First-principles data

crystal	symmetry	functional	ω_log [meV]	intrinsic London penetration depth [nm]	ξ_clean [nm]	superconducting gap anisotropy on the Fermi surface [%]	product λ⟨ω²⟩ of EPC constant and mean square phonon frequency [meV²]
Sc2Tc3Ru	No. 194	PBEsol	17.3	62	22	42	351